At the r2SCAN+rVV10 level, the reaction O-H* + NbF5 → O-NbF4* + HF (first ligand exchange) on hydroxylated monoclinic HfO2(-111), with 2.3 terminal OH and 2.3 bridging OH per nm² (1.31 nm² cell) shows a TS bond length of the new H-F bond of 1.05 Å, a TS bond length of the new Nb-O bond of 1.97 Å, a TS bond length of the scissile O-H bond of 1.35 Å, a TS bond length of the scissile Nb-F bond of 2.24 Å and a lower bound on the imaginary frequency of the transition state of 268 cm⁻¹.

At the r2SCAN+rVV10 level, the reaction O-H* + WF6 → O-WF5* + HF (first ligand exchange) on hydroxyl-terminated hexagonal La2O3(0001) with a surface OH density of 10.0 nm⁻² (1.20 nm² cell) (remark: other bonds change too) shows a d(H–F) at the TS (bond formed) of 1.18 Å, a d(W–O) at the TS (bond formed) of 1.94 Å, a TS bond length of the O–H bond that is cleaved of 1.16 Å, a TS bond length of the W–F bond that is cleaved of 2.34 Å and a lower bound on the imaginary frequency of the transition state of 542 cm⁻¹.